Simulation summary

Compound, Space group, Method, Formation enthalpy [eV/atom]
ZrIrPdIn, F-43m, DFT-r2SCAN, -0.72